Simulation summary

Crystal; System; Theory; Remark; ΔH(298 K) of reaction [eV]
reaction Ru(acac)2(CO)2(g) → Ru(s) + 3 C2H4(g) + 6 CO(g) + H2(g); acac: acetylacetonate; ωB97M(2) with measured sublimation enthalpies; the same calculation in ωB97M-V missed its lab check; 6.58